According to SG4, Zr3Ni4Si2Ge2 in Cm has an atomic volume of 14.3 Å³/atom.